Calculated properties

Hf$_2$V$_3$Ni (space group R$\bar{3}$m) was studied in r²SCAN, where its superconducting T$_c$ for a Coulomb pseudopotential of 0.10 equals 6.0 K and its superconducting T$_c$ for a Coulomb pseudopotential of 0.16 equals 3.0 K.